formula, symmetry, system, functional, result
Ga₂AuLi(311) surface, Fm3̄m, -, r²SCAN, E_surf 0.45 J m⁻²
NiBe3, P21/m, -, r²SCAN, total magnetic moment per atom 0.00 μB/atom
rocksalt hafnium carbide, -, -, GGA-PBEsol, "square-wire resistivity ρ (w = 8 nm, T = 300 K) 37.7 μΩ cm"
MgBiLaSiO₆, R3, -, r²SCAN, total magnetic moment per atom 0.00 μB/atom
Au₂PdSi₂Se₆, Pbam, -, r2SCAN+rVV10, average volume per atom 25.1 Å^3/atom
Be₇SiN₆, Pmm2, -, a fit to the RPA's screening (on r2SCAN's bands), inverse screening length μ 1.49 Å⁻¹
ReTiSrNaO₆, P4mm, -, r²SCAN, average volume per atom 11.7 Å^3/atom
NbTeS₄, P2₁/c, -, vdW-DF3-opt2, volumetric mass density 4.18 g/cm³; formation energy with respect to competing phases 59 meV atom⁻¹; DOS at E_F 0.16 per eV per atom
Nb4C3O2, C2/m, -, r²SCAN, total magnetic moment per atom 0.00 μB/atom
GeSiTe₃, R3m, -, r2SCAN+rVV10, volumetric mass density 5.85 g/cm³; formation energy with respect to competing phases 78 meV atom⁻¹; atomization energy per atom 3.28 eV atom⁻¹; DOS at E_F 0.30 per eV per atom
GaBe₂NiFe₂(110) surface, P4/mmm, -, r²SCAN, WF 4.84 eV
TiBeCu₂Se₄, P4̄2m, temperature: 300, "Boltzmann equation in PET-MAD, on a structure that the potential relaxed and DFT didn't", "average lattice thermal conductivity at room temperature from the Boltzmann transport equation with a machine-learned potential 5.77 W/mK; lattice thermal conductivity along the most conductive direction at room temperature from the Boltzmann transport equation with a machine-learned potential 6.81 W/mK; lattice contribution to the thermal conductivity at room temperature, minimized over direction (Boltzmann equation, ML interatomic potential) 5.25 W/mK; ratio of maximum to minimum directional lattice thermal conductivity at room temperature from the Boltzmann transport equation with a machine learning interatomic potential 1.30; average lattice thermal conductivity without isotope scattering at room temperature from the Boltzmann transport equation with a machine-learned interatomic potential 5.91 W/mK; average phonon linewidth-to-frequency ratio at room temperature from the Boltzmann transport equation with a machine-learned interatomic potential 1.45 %"
CsXeF5, Pnma, (011) surface, r2SCAN+rVV10, E_surf 0.28 J m⁻²
SnOsNb, F4̄3m, -, r²SCAN, average volume per atom 20.1 Å^3/atom
Pb4AsP3, P-1, (001) surface, r2SCAN+rVV10, ionization potential 4.33 eV
GaAg₂Rb₂CsSeS₃, P2₁/c, temperature: 300, "Boltzmann equation in PET-MAD, on a structure that the potential relaxed and DFT didn't", "off-diagonal fraction κ_OD/κ_L at room temperature (phonon Boltzmann transport, MLFF) 52.02 %; relative contribution of four-phonon processes to the scattering of heat-carrying modes at room temperature, from the Boltzmann transport equation with a machine-learned potential 17.8 %; phonon MFP at 50% of cumulative κ_L at room temperature from the Boltzmann transport equation with an MLIP 3.1 nm; phonon thermal conductivity along a at room temperature from the BTE with MLIP force constants 0.29 W/mK; κ_lat along the b axis at room temperature from the phonon Boltzmann equation with a machine-learned potential 0.30 W/mK; c-axis lattice thermal conductivity at room temperature from the Boltzmann transport equation with a machine-learned potential 0.21 W/mK"